(001)-oriented GaAs with a clean c(4×4)α surface, reaction As4(g) → As4* (adsorption of a growth species), 1.28 nm² cell by rev-vdW-DF2//r²SCAN+rVV10 (remark: not checked against measurements) -> adsorption energy (negative values indicate binding) -0.95 eV
P/Ir(211) (stepped surface), 1.4 P atoms/nm², most stable site by BEEF-vdW on rescaled rev-vdW-DF2 geometries (remark: the same calculation in rev-vdW-DF2 missed its lab check on pure metals) -> energy of adsorption per phosphorus atom from PH3 gas with 3/2 H2 gas given off (negative for an exothermic process) -2.55 eV
one O2 molecule on free-standing monolayer h-BN with a triangular 16-atom hole (ten B and six N) whose 12 rim atoms are replaced by O, the relaxed defect's two sides differ, and one is called the upper by rev-vdW-DF2 on r²SCAN+rVV10 geometries (remark: r2SCAN+rVV10 missed its lab check on the few such cases measured) -> upper-side physisorption energy E_ads, negative for binding -0.079 eV
B(ads) on the W (100) facet, 1.2 B atoms/nm², most stable site by BEEF-vdW on rescaled rev-vdW-DF2 geometries (remark: the same calculation in rev-vdW-DF2 missed its lab check on pure metals) -> energy of adsorption per boron atom from BH3 gas with 3/2 H2 gas given off (negative for an exothermic process) -2.30 eV
atomic Cl on the Mo/Si-terminated tetragonal MoSi2(110) surface, 1.9 Cl atoms/nm², most stable site by RPBE on rescaled rev-vdW-DF2 geometries (remark: the same calculation in rev-vdW-DF2 missed its lab check on pure metals) -> adsorption energy of Cl from gaseous HCl with release of ½ H2(g), negative for exothermic adsorption -1.01 eV
S(ads) on the Ru (10-11) facet, 1.5 S atoms/nm², most stable site by r²SCAN+rVV10 on rescaled rev-vdW-DF2 geometries (remark: the same calculation in rev-vdW-DF2 missed its lab check on pure metals) -> adsorption energy of S relative to H2S(g) − H2(g) (negative = exothermic) -3.24 eV